gaseous V(vinyl)Cl3⁻ (anion of: trichloro(vinyl)vanadium) was studied in ωB97M-V//ωB97X-D3(BJ), where its ground-state spin multiplicity (2S + 1) equals 3. Within ωB97M-V//ωB97X-D3(BJ), gaseous Sn(dmamp)⁻ (rearranged, anion of: (1-dimethylamino-2-methyl-2-propoxo)tin) is found to have a ground-state spin multiplicity (2S + 1) of 3. gaseous RhCp(NH3)⁺ (cation of: ammine(cyclopentadienyl)rhodium) was studied in ωB97M-V//ωB97X-D3(BJ), where its ground-state spin multiplicity (2S + 1) equals 2. gaseous Ta(OMe)3⁻ (anion of: trimethoxotantalum) was studied in ωB97M-V//ωB97X-D3(BJ) (remark: the ion is at best metastable), where its ground-state spin multiplicity (2S + 1) equals 2. gaseous GeF(OH) (name: fluoro(hydroxo)germanium) was studied in ωB97M-V//ωB97X-D3(BJ), where its ground-state spin multiplicity (2S + 1) equals 1. gaseous PtCl(CO)⁺ (cation of: carbonylchloroplatinum) was studied in ωB97M-V//ωB97X-D3(BJ), where its ground-state spin multiplicity (2S + 1) equals 1. gaseous MoBr3⁺ (cation of: molybdenum tribromide) was studied in ωB97M-V//ωB97X-D3(BJ), where its ground-state spin multiplicity (2S + 1) equals 3. Within ωB97M-V//PBE0-D3(BJ), gaseous Ir(hfac)(C2H4)2 (hfac: hexafluoroacetylacetonato) is found to have a ground-state multiplicity of 1. gaseous AlMe2 was studied in ωB97M-V//PBE0-D3(BJ), where its ground-state multiplicity equals 2. gaseous Fe(CO)3⁻ (anion of: tricarbonyliron) was studied in ωB97M-V//ωB97X-D3(BJ) (remark: a ground state's spin is unsure), where its ground-state spin multiplicity (2S + 1) equals 2. Within ωB97M-V//ωB97X-D3(BJ), gaseous InMe2(OH2)⁻ (in loosely held pieces, anion of: aquadimethylindium) is found to have a ground-state spin multiplicity (2S + 1) of 1. gaseous AlH(NiPr2)⁻ (anion of: (diisopropylamido)hydridoaluminium) was studied in ωB97M-V//ωB97X-D3(BJ), where its ground-state spin multiplicity (2S + 1) equals 1. gaseous OsBr⁻ (anion of: osmium monobromide) was studied in ωB97M-V//ωB97X-D3(BJ), where its ground-state spin multiplicity (2S + 1) equals 5. gaseous HfCl⁺ (cation of: hafnium monochloride) was studied in ωB97M-V//ωB97X-D3(BJ) (remark: spin-contaminated), where its ground-state spin multiplicity (2S + 1) equals 1. gaseous Mo(cod)⁺ (cation of: (1,5-cyclooctadiene)molybdenum) was studied in ωB97M-V//ωB97X-D3(BJ) (remark: a ground state's spin is unsure), where its ground-state spin multiplicity (2S + 1) equals 4. gaseous SnF(NH2)2⁺ (cation of: diamidofluorotin) was studied in ωB97M-V//ωB97X-D3(BJ), where its ground-state spin multiplicity (2S + 1) equals 1. Within ωB97M-V//ωB97X-D3(BJ), gaseous AsFBr⁻ (anion of: bromofluoroarsenic) (remark: a ground state's spin is unsure) is found to have a ground-state spin multiplicity (2S + 1) of 1. gaseous Mn(OH)(CO)3⁺ (cation of: tricarbonyl(hydroxo)manganese) was studied in ωB97M-V//ωB97X-D3(BJ), where its ground-state spin multiplicity (2S + 1) equals 6. Within ωB97M-V//ωB97X-D3(BJ), gaseous TiCp⁺ (cation of: (cyclopentadienyl)titanium) is found to have a ground-state spin multiplicity (2S + 1) of 3. gaseous AlMeI⁻ (anion of: iodo(methyl)aluminium) was studied in ωB97M-V//ωB97X-D3(BJ), where its ground-state spin multiplicity (2S + 1) equals 1. Within ωB97M-V//ωB97X-D3(BJ), gaseous MgCl⁻ (anion of: magnesium monochloride) is found to have a ground-state spin multiplicity (2S + 1) of 1. gaseous In(OSiH3) (name: (siloxo)indium) was studied in ωB97M-V//ωB97X-D3(BJ), where its ground-state spin multiplicity (2S + 1) equals 1. gaseous WOBr (name: bromooxotungsten) was studied in ωB97M-V//ωB97X-D3(BJ), where its ground-state spin multiplicity (2S + 1) equals 4. Within ωB97M-V//ωB97X-D3(BJ), gaseous RhCp(CNMe)⁻ (anion of: (cyclopentadienyl)(methyl isocyanide)rhodium) is found to have a ground-state spin multiplicity (2S + 1) of 2. Within ωB97M-V//ωB97X-D3(BJ), gaseous MoH(SiH3O)Cl3 is found to have a spin multiplicity of the ground state of 2. gaseous NBr was studied in ωB97M-V//PBE0-D3(BJ), where its ground-state multiplicity equals 3. Within ωB97M-V//ωB97X-D3(BJ), gaseous As(SH)⁻ (anion of: (sulfanyl)arsenic) is found to have a ground-state spin multiplicity (2S + 1) of 2. gaseous NbOF2⁺ (cation of: difluorooxoniobium) was studied in ωB97M-V//ωB97X-D3(BJ), where its ground-state spin multiplicity (2S + 1) equals 1. Within ωB97M-V//ωB97X-D3(BJ), gaseous TaEtCl⁺ (rearranged, cation of: chloro(ethyl)tantalum) is found to have a ground-state spin multiplicity (2S + 1) of 3. Within ωB97M-V//ωB97X-D3(BJ), gaseous HfCpBr2⁺ (cation of: dibromo(cyclopentadienyl)hafnium) is found to have a ground-state spin multiplicity (2S + 1) of 1. Within ωB97M-V//ωB97X-D3(BJ), gaseous NbCp(CO)3 is found to have a spin multiplicity of the ground state of 1. gaseous Rh(Me-amd)(cod) (Me-amd: N,N'-dimethylacetamidinato, cod: 1,5-cyclooctadiene) was studied in ωB97M-V//PBE0-D3(BJ), where its ground-state multiplicity equals 1.